When ZrSi (phase not stated) is measured, the density is 5.654 g/cm³ (X-ray). According to r²SCAN+rVV10, ZrSi (space group F4̄3m) has a D_calc of 3.53 g/cm3, a decomposition energy (negative if stable) of 1380 meV/atom and an atomisation energy per atom of 5.01 eV/atom.
At the DFT (r2SCAN) level, TlNi8F24 (space group Pm-3) shows a K0 of 63 GPa.
At the Ziman's formula (on r²SCAN's electron-phonon coupling, with PBEsol's spin-orbit correction) level, Th₄C₃N (space group R3̄m) (spin-orbit: if heavy) shows a relative increase in electron-phonon resistivity with temperature at 300 K in r²SCAN (spin-orbit correction included, if any) of 0.416 % per K.
At the DFT (r2SCAN) level, Ta₃C₂H(011̄8) surface (space group R3m) shows a surface energy γ of 2.1 J/m^2.
At the r²SCAN+U level, Mg₃Ni₃MnO₈ (space group R3̄m) shows a modulus of elasticity in shear of 104 GPa and a Young's modulus of 259 GPa.
According to r²SCAN+rVV10, TlPbF₃(112̄0) surface (space group R3m) has an ionization potential (IP) of 6.3 eV.
At the r²SCAN+U level, Gd3CuO6 (space group P-1) shows a magnetization of 0.00 T and an energy advantage of parallel spin alignment over the best alternative arrangement of -3 meV per magnetic atom.
At the DFT (r2SCAN) level, CoBe₈Ga (space group R3̄m) shows a formation enthalpy of 0.0 eV/atom.
At the r²SCAN+rVV10 level, ZnAlBiTe (space group R3m) shows a K0 of 48 GPa.
According to DFT (r2SCAN), Cu₃TaTe₄ (space group Pc) (remark: the magnetic order is undecided) has a maximum local magnetic moment of 0.66 μB, a magnetization of 0.00 T, a magnitude of the spin polarization at the Fermi level of 0.00 % and an energy advantage of parallel spin alignment over the best alternative arrangement of -3 meV per magnetic atom.
At the DFT (r2SCAN) level, K₂AuAl₃Te₆ (space group C2/c) shows a magnetization M of 0.0 μ_B/atom.
At the r²SCAN+rVV10 level, Sc₂Cd₂O (space group Fd3̄m) shows a formation enthalpy of -1.4 eV/atom.
According to DFT (r2SCAN), K₃Na₄Mn₁₂Ga₄As₁₂Te₄ (space group P3̄m1) has a maximum local magnetic moment of 4.04 μB, a magnetization of 0.00 T, a magnitude of the spin polarization at the Fermi level of 0.00 % and an energy advantage of parallel spin alignment over the best alternative arrangement of -248 meV per magnetic atom.
According to DFT (r2SCAN), BaSnTe₂ (space group R3̄m) has an atomic volume of 38 Å^3/atom.
According to DFT (r2SCAN), NaInSn2P4 (space group I-4) has an atomic volume of 26 Å^3/atom.
At the DFT (r2SCAN) level, Mg3Sn (space group Pm-3m) shows a D_calc of 3.60 g/cm3, a decomposition energy (negative if stable) of 51 meV/atom, an atomisation energy per atom of 2.24 eV/atom and a density of states at the Fermi level of 0.34 per eV per atom.
At the r²SCAN+rVV10 level, MnGeAs2 (space group I-42d) shows a formation enthalpy of -0.2 eV/atom.
At the r²SCAN, for the best-conducting or the mean polarisation level, Mn₇Co (space group Im3̄m) (remark: above a zero of ε1 at 1.55 eV that is too damped to count) shows a first plasmon energy Ep (best-conducting or mean polarisation) of 15.27 eV.
At the r²SCAN+rVV10 level, Ba₂Pr₇P₆ (space group R3̄m) shows a formation enthalpy of -1.4 eV/atom.
According to r²SCAN+rVV10, for the best-conducting or the mean polarisation, La3SnO2 (space group I4/mmm) (remark: above a zero of ε1 at 0.95 eV that is too damped to count) has a first plasmon energy Ep (best-conducting or mean polarisation) of 8.66 eV.
According to hybrid DFT (HSE06), CuAlSi₂As₄ (space group I4̄) has a computed E_gap of 1.4 eV.
At the DFT (r2SCAN) level, Y₅In₂O₂ (space group Imma) shows a magnetization M of 0.0 μ_B/atom.
According to DFT (r2SCAN), NaMnTe₂ (space group P3̄m1) has a K0 of 35 GPa.
At the r²SCAN+rVV10 level, KOsCl6 (space group R-3) shows an atomic volume of 25 Å^3/atom.